DFT-r2SCAN run on D022 hafnium trialuminide in #139 finished: enthalpy of formation = -0.42 eV atom⁻¹